DFT results

hexagonal WZrC (space group P-62m)
functional: rev-vdW-DF2
density of states within about 0.2 eV of the Fermi level: 0.734 states/eV per atom

rhombohedral CuLuO₂ (space group R-3m), biaxial ε∥ = +1%, (10-10) plane
functional: HSE06 hybrid DFT
lowest optical phonon at the zone centre (negative if imaginary): 113.6 cm⁻¹

hexagonal MnCo₄Fe (space group P6/mmm), ε_[0001] = -2.4%, uniaxial
functional: SevenNet-0 (machine-learned potential)
energy relative to the unstrained cell: 5.396 meV/atom
uniaxial stress, positive in tension: -6.532 GPa

tetragonal AgTaGe₂ (space group P4/nmm)
functional: r2SCAN meta-GGA
density of states within about 0.2 eV of the Fermi level: 0.303 states/eV per atom

tetragonal Na₂GeMoN₄ (space group I-4)
functional: r2SCAN meta-GGA
hole mass (harmonic mean over directions): 1.968 m_e

tetragonal PtBaN (space group P4₂/mmc)
functional: MACE-MPA-0 (machine-learned potential)
lowest optical phonon at the zone centre (negative if imaginary): 48.39 cm⁻¹

cubic Rh₂As (space group Fm-3m)
functional: GGA-PBEsol
elastic constant C44: 59.84 GPa
Poisson's ratio (Hill average): 0.334
longitudinal speed of sound in a polycrystal: 5.665 km/s
transverse speed of sound in a polycrystal: 2.831 km/s
elastic Debye temperature: 381.9 K

ZnSc2SnN4 (space group I-4)
functional: PET-MAD-S 1.6 (machine-learned potential)
formation energy: -1.0 eV per atom

cubic AgNi₇ (space group Fm-3m)
functional: HSE06 hybrid DFT
remark: doubtful
density of states within about 0.2 eV of the Fermi level: 0.198 states/eV per atom

tetragonal Zn₂RuZr₂ (space group I4/mmm)
functional: HSE06 hybrid DFT
density of states within about 0.2 eV of the Fermi level: 0.579 states/eV per atom

monoclinic Zn₂TeSe (space group Cm), +2.4% biaxial strain parallel to (001), zero out-of-plane strain
functional: Stillinger-Weber (force field)
energy relative to the unstrained cell: 11.64 meV/atom
mean in-plane stress, positive in tension: 2.269 GPa

rhombohedral Pd₂LaSb (space group R-3m)
functional: HSE06 hybrid DFT
formation energy: -1.1 eV per atom

triclinic InAlAu₂Pd₈ (space group P-1)
functional: GGA-PBEsol
volume: 15 Å³ per atom

tetragonal AlFe₂ (space group I4/mcm)
functional: WC
magnetic moment: 1.4 μB per atom

hexagonal WSi₂C₃ (space group P6₃mc)
functional: r2SCAN meta-GGA
density: 6.831 g/cm³
mean distance to the nearest neighbour: 1.910 Å
lattice constant a: 3.092 Å
lattice constant c: 16.21 Å
mean distance from the W site to its 4 nearest neighbours: 2.049 Å

tetragonal ZnRu₂V (space group P4/mmm)
functional: MS-B86bl
density of states within about 0.2 eV of the Fermi level: 0.678 states/eV per atom
mean Fermi velocity: 3.537 10⁵ m/s